Computed values

With transition-state theory on optB88-vdW//r²SCAN+rVV10, we obtain for the reaction [C6H6N]* + Si(OH)(OtBu)3 → OH* + [C6H6N]Si(OtBu)3* (Si(OH)(OtBu)3 = tris(tert-butoxy)(hydroxy)silane) at a full inhibitor layer of aniline (bound by aniline → C6H6N* + ½ H2; 2.7 per nm²) on clean W(110) (supercell area 1.48 nm², p_gas = 10 Pa) (remark: not checked against measurements; an unconfirmed saddle; the product can fall back, so it assumes a further step that takes 1 s; with estimated vibrations) a log₁₀ of the net reaction rate per surface site (s⁻¹) at 150 °C, side reactions ignored of -7.8, a log₁₀ of the net reaction rate per surface site (s⁻¹) at 250 °C, side reactions ignored of -8.4 and a log₁₀ of the net reaction rate per surface site (s⁻¹) at 350 °C, side reactions ignored of -9.7.

Calculations on MoO2Cl2 adsorbed on a full inhibitor layer of aniline (bound by aniline + OH* → C6H6N* + H2O; 4.6 per nm²), less one molecule per cell, on hydroxylated m-HfO2(-111) (2.3 terminal OH/nm², 2.3 bridging OH/nm²) (supercell area of 1.31 nm²) with r²SCAN+rVV10 (remark: not checked against measurements) yield an adsorption energy of the intact molecule, negative when bound of -1.33 eV.

With transition-state theory on ωB97M-V//r²SCAN+rVV10, we obtain for the reaction O-H* + Ir(MeCp)(chd) → O-Ir(MeCp)(chd·H)* (Ir(MeCp)(chd) = (1,3-cyclohexadiene)(methylcyclopentadienyl)iridium) at a full inhibitor layer of (dimethylamino)trimethylsilane (bound by SiMe3(NMe2) + H* → SiC3H9* + C2H7N; 0.7 per nm²) on methylated amorphous SiO2 with 2.8 Si-CH3/nm² and 1.4 OH/nm² (model of SiOCH) (supercell area 1.45 nm², p_gas = 10 Pa) (remark: not checked against measurements; one patch of a glass that a learned potential made; the product can fall back, so it assumes a further step that takes 1 s; the slab may have a lower form; with estimated vibrations) a log₁₀ of the net reaction rate per surface site (s⁻¹) at 150 °C, side reactions ignored of -18.3, a log₁₀ of the net reaction rate per surface site (s⁻¹) at 250 °C, side reactions ignored of -16.0 and a log₁₀ of the net reaction rate per surface site (s⁻¹) at 350 °C, side reactions ignored of -15.9.

Calculations on bis(cyclopentadienyl)cobalt adsorbed on a full inhibitor layer of aniline (bound by aniline → C6H6N* + ½ H2; 1.9 per nm²), less one molecule per cell, on clean Ru(0001) (supercell area of 1.57 nm²) with optB88-vdW//r²SCAN+rVV10 (remark: not checked against measurements) yield an adsorption energy of the intact molecule, negative when bound of -1.25 eV.

With transition-state theory on optB88-vdW//r²SCAN+rVV10, we obtain for the reaction [C6H5N]H* + Mn(iPr-amd)2 → [C6H5N]Mn(iPr-amd)* + HiPr-amd (Mn(iPr-amd)2 = bis(N,N'-diisopropylacetamidinato)manganese) at a full inhibitor layer of aniline (bound by aniline → C6H6N* + ½ H2; 4.5 per nm²), less one molecule per cell, on bare TiN(100) (1.78 nm² cell, gas at 10 Pa) (remark: not checked against measurements; a higher saddle may lie on the way; an unconfirmed saddle; with estimated vibrations) an Arrhenius activation energy at 250 °C, relative to the adsorbed state of 2.88 eV, a log10 k_fwd (k_fwd in s⁻¹, adsorbed reactant) at 250 °C of -15.7, a log10 of the back-reaction rate constant in s⁻¹ at 250 °C of 10.7 and a log10 of the probability of reaction per gas-surface collision at 250 °C of -26.1.

With r²SCAN+rVV10, we obtain for the reaction HfCp(OMe)3 → Hf(C5H5)(OMe)2* + OMe* (HfCp(OMe)3 = (cyclopentadienyl)trimethoxohafnium) at a full inhibitor layer of acetylacetone (enol) (bound by Hacac → C5H7O2* + ½ H2; 2.7 per nm²), less one molecule per cell, on clean Cu(111) (supercell area of 1.48 nm²) (remark: the inhibitors move aside, over an unknown barrier) a q_Bader of the reacting Cu atom at the transition state of 0.20 e, a q_Bader of the reacting Hf atom at the transition state of 2.30 e and a q_Bader of the reacting O atom at the transition state of -1.17 e.

With transition-state theory on r²SCAN+rVV10, we obtain for the reaction C5H14NSi* → CH2* + C4H12NSi* at a full inhibitor layer of (dimethylamino)trimethylsilane (bound by SiMe3(NMe2) → SiC5H14N* + ½ H2; 1.8 per nm²) on clean Pt(111) (supercell area of 1.67 nm²) (remark: this method missed its lab check on layers' densities and losses; with estimated vibrations) an Ea(forward, 250 °C) in the Arrhenius rate law of 0.70 eV, a log₁₀(Af/s⁻¹) at 250 °C of 12.9, a base-10 logarithm of the forward rate constant in s⁻¹ at 250 °C of 6.2 and a log10 of the forward rate per site in s⁻¹ at 250 °C, ignoring the reverse reaction of 6.2.

With r²SCAN+rVV10, we obtain for MoCl5 adsorbed on a full inhibitor layer of phenol (bound by phenol → C6H5O* + H*; 1.7 per nm²) on amorphous Si3N4 with 4.3 NH2 and 4.3 NH per 100 Å² of surface (supercell area of 1.16 nm²) (remark: not checked against measurements; one patch of a glass that a learned potential made; the slab has a lower form) an adsorption energy of the intact molecule, negative when bound of -1.58 eV.